DFT (PBEsol) run on PtAuBi2 [R-3m], (11-20) surface, 6.0 Å film finished: surface energy = 0.71 J/m2
HSE06 hybrid DFT run on monoclinic Y2Si2O7 [P21/m], chromium replacing silicon (site 2 of 2), 1/8 substitution finished: substitution energy = 3.61 eV
DFT (PBEsol) run on tetragonal ordered In0.6Ga0.4Sb [I-4m2], (100)-oriented surface, 6.7 Å thick film (remark: doubtful) finished: work function = 4.53 eV
HSE06 hybrid DFT run on orthorhombic magnesium vanadium oxide MgVO3 [Cmcm] finished: calculated band gap = 4.06 eV